At the HISS+SOC level, Co2WSi3 (P-4m2, tetragonal) shows a calculated Eg^dir of 1.103 eV and a harmonic mean of the directional hole effective masses of 0.362 m_e.

At the BLYP level, Pb3HgSeTe3 (Amm2, orthorhombic) (remark: doubtful: it relaxed to a cell whose proportions differ from the given one's by over 8%) shows a calculated Eg^dir of 0.812 eV.